We ran r2SCAN+rVV10 on the etch step (*Si)3Si(OH) + H2O(g) → (*Si)2Si(OH)2 + *SiH (H2O breaking the Si-Si back bond) on Si(111) surface with each topmost Si atom capped by a single OH (computational cell spanning 1.15 nm² in the surface plane) and found that its ZPE correction to the activation energy from the adsorbed state is -0.15 eV, its ΔE$_{ZPE}$ of the transition state vs. separated reactants is -0.01 eV, its change in zero-point energy upon adsorption, before reaction is 0.14 eV and its ΔZPE of reaction, from isolated reactants to product is 0.04 eV.
When the reaction Bi(CH3)3(g) → Bi(CH3)2* + CH3* (dissociative adsorption; Bi(CH3)2 goes to the In atom and CH3 to the P atom) at the two atoms of one dimer (bare In and bare P) on clean InP(001)-2×4 with mixed dimers (2.77 nm² cell) is calculated with r2SCAN+rVV10, the zero-point energy correction to the activation barrier from the adsorbed state is -0.05 eV, the change in zero-point energy from the separated reactants to the transition state is -0.03 eV, the ZPE contribution to the adsorption energy of the intact reactant is 0.02 eV and the ΔZPE of reaction from the separated reactants to the product is 0.05 eV.
We ran r2SCAN+rVV10 on the reaction C2H5* → H* + C2H4(g) (β-hydride elimination; the group's β H atom goes to a surface As atom that is three or more bonds from its site) at two bonded surface atoms (In-C2H5 and bare As) on otherwise clean InAs(110) surface (cell cross-section 1.57 nm² parallel to the surface) and found that its zero point energy correction to the activation barrier from the path's start is -0.19 eV.
When the reaction O-SiH2Me* + NH3 → O-SiHMe(NH2)* + H2 (co-reactant's ligand exchange; following O-H* + SiH3Me → O-SiH2Me* + H2; the grafted Si is bonded to one O of the surface) on α-cristobalite SiO2(101) with 4.9 single silanols per nm² (1.63 nm² cell) is calculated with r2SCAN+rVV10, the zero-point energy correction to the activation barrier from the adsorbed state is -0.06 eV, the change in zero-point energy from the separated reactants to the transition state is 0.03 eV, the ZPE contribution to the adsorption energy of the intact reactant is 0.09 eV and the ΔE$_{ZPE}$ of reaction, separated products minus separated reactants is -0.14 eV.
When the ligand transfer F* + CH3COOH → CH3COO* + HF, which hands CH3COO to a top Zr atom (originally bonded to 6 F) on (100) crystal plane of beta-phase ZrF$_4$, as a surface (simulation cell with a 1.54 nm² cross-section parallel to the surface) is calculated with r2SCAN+rVV10, the zero-point correction to the activation barrier from the adsorbed state is -0.08 eV, the ZPVE correction to the saddle-point energy relative to isolated reactants is 0.00 eV and the ZPVE correction to the adsorption energy before reaction is 0.08 eV.
When the etch step *OH + *OH → *O + H2O(g) (H2O forming from OH and a neighbouring OH; once the site has reacted with 2 HF) on bare IrO2(110) (1.20 nm² cell) is calculated with r2SCAN+rVV10 (remark: the initial surface may have a lower form), the ZPVE correction to the reaction barrier is -0.19 eV.
When the reaction H(g) + SiH2Cl* → SiH2* + HCl(g) (abstraction by a radical) at a surface C atom on diamond (111) face with all other surface sites capped by H atoms (H* on an C next to the site, 0.88 nm² cell) is calculated with r2SCAN+rVV10, the zero-point energy correction to the activation energy from the adsorbed state is 0.00 eV, the ΔE$_{ZPE}$ of the TS with respect to the separated reactants is 0.02 eV, the change in zero-point energy on adsorption, before reaction is 0.02 eV and the ZPE contribution to the overall reaction energy, with reactants and products both at infinite separation is 0.08 eV.
When the reaction O-AlCl2* + H2O → O-AlCl(OH)* + HCl (co-reactant's ligand exchange; following O-H* + AlCl3 → O-AlCl2* + HCl; the grafted Al is bonded to one O and one OH of the surface) on hydroxylated hexagonal La2O3(0001), with 10.0 OH per nm² (1.20 nm² cell) is calculated with r2SCAN+rVV10 (remark: other bonds change too; the saddle covers only part of the step; the saddle may be that of another motion), the zero-point energy correction to the activation energy from the adsorbed state is -0.12 eV and the ΔE$_{ZPE}$ of the TS with respect to the separated reactants is -0.03 eV.